DFT results

Compound; System; Theory; Remark; Result
the gas-phase reaction GeCl3(OMe) → GeCl2(OMe) + Cl; -; ωB97M(2)//PBE0-D3(BJ); -; BDE_298 384.4 kJ mol⁻¹
gas-phase reaction Hf(OSiMe3)4 → Hf(OSiMe3)3 + OSiMe3; -; PBE0-D3(BJ); not checked against measurements; "BDE_298 567.2 kJ mol⁻¹; reaction entropy change at 298 K, 1 bar 216 J/(mol K)"
gas-phase reaction ZnCl2(NCMe) → ZnCl2 + MeCN; NCMe: acetonitrile; ωB97M(2)//PBE0-D3(BJ); not checked against measurements; BDE_298 58.7 kJ mol⁻¹
gas-phase reaction BMe2(CF3) → BMe2 + CF3; -; ωB97M-V//PBE0-D3(BJ); not checked against measurements; "BDE_298 452.1 kJ mol⁻¹; reaction free energy at 298 K and 1 bar 401 kJ mol⁻¹; reaction free energy at 500 K and 1 bar 365 kJ mol⁻¹; reaction free energy at 700 K and 1 bar 329 kJ mol⁻¹"
gas-phase reaction AlH3(PH3) → AlH3 + PH3; -; CCSD(T)//PBE0-D3(BJ); -; BDE_298 55.3 kJ mol⁻¹
the gas-phase reaction HfCl3(NEtMe) → HfCl3 + NEtMe; -; ωB97M-V//PBE0-D3(BJ); not checked against measurements; "BDE_298 399.8 kJ mol⁻¹; reaction free energy at 298 K and 1 bar 346 kJ mol⁻¹; reaction free energy at 500 K and 1 bar 308 kJ mol⁻¹; reaction free energy at 700 K and 1 bar 271 kJ mol⁻¹"
gas-phase reaction Cd(NH2)2 → Cd(NH2) + NH2; -; ωB97M(2)//PBE0-D3(BJ); not checked against measurements; BDE_298 294.2 kJ mol⁻¹
gas-phase reaction SbMe2 → SbMe + Me; -; r²SCAN-D4//PBE0-D3(BJ); -; BDE_298 207.4 kJ mol⁻¹
gas-phase reaction GaH2Me → GaH2 + Me; -; ωB97M-V//PBE0-D3(BJ); not checked against measurements; "BDE_298 317.1 kJ mol⁻¹; reaction free energy at 298 K and 1 bar 273 kJ mol⁻¹; reaction free energy at 500 K and 1 bar 241 kJ mol⁻¹; reaction free energy at 700 K and 1 bar 210 kJ mol⁻¹"
gas-phase reaction MoCl2(NH2)3 → MoCl(NH2)3 + Cl; -; PBE0-D3(BJ); a ground state's spin is unsure; "BDE_298 327.5 kJ mol⁻¹; reaction entropy change at 298 K, 1 bar 158 J/(mol K)"
gas-phase reaction MgCp2(C2H4) → MgCp2 + C2H4; -; CCSD(T)//PBE0-D3(BJ); "not checked against measurements; a ligand is only loosely held"; BDE_298 5.1 kJ mol⁻¹
gas-phase reaction Ir(Me-amd)(cod) → Ir(cod) + Me-amd; Me-amd: N,N'-dimethylacetamidinato, cod: 1,5-cyclooctadiene; ωB97M-V//PBE0-D3(BJ); "not checked against measurements; unsure, as CCSD(T) disagrees"; "BDE_298 459.6 kJ mol⁻¹; reaction free energy at 298 K and 1 bar 400 kJ mol⁻¹; reaction free energy at 500 K and 1 bar 356 kJ mol⁻¹; reaction free energy at 700 K and 1 bar 311 kJ mol⁻¹"
gas-phase reaction MoO2Cl2 → MoOCl2 + O; -; r²SCAN-D4//PBE0-D3(BJ); not checked against measurements; BDE_298 624.8 kJ mol⁻¹
the gas-phase reaction TaF4(NEtMe) → TaF4 + NEtMe; -; ωB97M(2)//PBE0-D3(BJ); not checked against measurements; BDE_298 367.3 kJ mol⁻¹
gas-phase reaction Bi(SiMe3)Cl2 → BiCl2 + SiMe3; -; PBE0-D3(BJ); not checked against measurements; "BDE_298 223.1 kJ mol⁻¹; reaction entropy change at 298 K, 1 bar 174 J/(mol K)"
gas-phase reaction PCl4 → PCl3 + Cl; -; r²SCAN-D4//PBE0-D3(BJ); -; BDE_298 120.9 kJ mol⁻¹
gas-phase reaction TaO(OiPr)3 → TaO(OiPr)2 + OiPr; -; CCSD(T)//PBE0-D3(BJ); not checked against measurements; BDE_298 500.2 kJ mol⁻¹
gas-phase reaction SbH2(SMe) → SbH2 + SMe; -; PBE0-D3(BJ); not checked against measurements; "BDE_298 231.9 kJ mol⁻¹; reaction entropy change at 298 K, 1 bar 154 J/(mol K)"
gas-phase reaction SnMe3(NHMe) → SnMe3 + NHMe; -; PBE0-D3(BJ); not checked against measurements; "BDE_298 275.9 kJ mol⁻¹; reaction entropy change at 298 K, 1 bar 163 J/(mol K)"
gas-phase reaction SiCl3(OiPr) → SiCl2(OiPr) + Cl; -; PBE0-D3(BJ); -; "BDE_298 457.9 kJ mol⁻¹; reaction entropy change at 298 K, 1 bar 149 J/(mol K)"
the gas-phase reaction Hf(NH2)(OMe)3 → Hf(NH2)(OMe)2 + OMe; -; ωB97M(2)//PBE0-D3(BJ); not checked against measurements; BDE_298 486.4 kJ mol⁻¹
gas-phase reaction ReCp(C2Me2)(CO)2 → ReCp(C2Me2)(CO) + CO; C2Me2: 2-butyne; CCSD(T)//PBE0-D3(BJ); not checked against measurements; BDE_298 136.7 kJ mol⁻¹
gas-phase reaction Hf(NMe2)3(acac) → Hf(NMe2)3 + acac; acac: acetylacetonato; r²SCAN-D4//PBE0-D3(BJ); not checked against measurements; BDE_298 513.3 kJ mol⁻¹
gas-phase reaction Zr(NMe2)3(OEt) → Zr(NMe2)3 + OEt; -; ωB97M-V//PBE0-D3(BJ); not checked against measurements; "BDE_298 481.6 kJ mol⁻¹; reaction free energy at 298 K and 1 bar 432 kJ mol⁻¹; reaction free energy at 500 K and 1 bar 394 kJ mol⁻¹; reaction free energy at 700 K and 1 bar 357 kJ mol⁻¹"
gas-phase reaction TaF4(OiPr) → TaF4 + OiPr; -; PBE0-D3(BJ); not checked against measurements; "BDE_298 436.4 kJ mol⁻¹; reaction entropy change at 298 K, 1 bar 165 J/(mol K)"
the gas-phase reaction AsMe2(NEt2) → AsMe2 + NEt2; -; PBE0-D3(BJ); not checked against measurements; "BDE_298 220.7 kJ mol⁻¹; reaction entropy change at 298 K, 1 bar 192 J/(mol K)"
gas-phase reaction GeMe3 → GeMe2 + Me; -; ωB97M(2)//PBE0-D3(BJ); a structure keeps a stray imaginary mode; BDE_298 208.2 kJ mol⁻¹
the gas-phase reaction Hf(tBu)Cl3 → HfCl3 + tBu; -; r²SCAN-D4//PBE0-D3(BJ); not checked against measurements; BDE_298 254.4 kJ mol⁻¹
gas-phase reaction SiMe3(iPr) → SiMe3 + iPr; -; r²SCAN-D4//PBE0-D3(BJ); -; BDE_298 316.4 kJ mol⁻¹
gas-phase reaction GeH3(NEt2) → GeH2(NEt2) + H; -; CCSD(T)//PBE0-D3(BJ); -; BDE_298 335.5 kJ mol⁻¹
the gas-phase reaction NbF4(NEt2) → NbF4 + NEt2; -; CCSD(T)//PBE0-D3(BJ); not checked against measurements; BDE_298 313.4 kJ mol⁻¹
gas-phase reaction ZnCl(NC4H8) → ZnCl + NC4H8; NC4H8: pyrrolidino; r²SCAN-D4//PBE0-D3(BJ); not checked against measurements; BDE_298 249.0 kJ mol⁻¹